Simulation summary

At the DFT-r2SCAN level, monoclinic Cs1 O8 Pd2 Rh2 (P2_1/m, No. 11) (remark: the magnetic order is undecided) shows a magnetic moment of 0.08 μB/atom.

At the DFT-r2SCAN level, hexagonal B8 Mo2 Pb2 Sc3 (P-6m2, No. 187) shows a magnetic moment of 0.00 μB/atom.